DFT results

| crystal | symmetry | case | functional | remark | unit-cell edge length a [angstrom] | unit-cell edge length b [angstrom] | cell parameter along the c axis [angstrom] | distance from sodium to the furthest atom in its first coordination sphere [angstrom] |
|---|---|---|---|---|---|---|---|---|
| Na2BeGeSe3S | P1 | +1.5% biaxial strain in the (001) plane | r²SCAN | doubtful: two programs disagree under PBEsol | 6.412 | 6.397 | 6.445 | 3.008 |